Calculated properties

AgSbCl$_6$ [C2/m, #12]; r²SCAN+rVV10; hole density of states mass 3.0 m_e; effective density of valence states at 300 K 1.3e+20 per cm³; distance to the next valence band 0.85 eV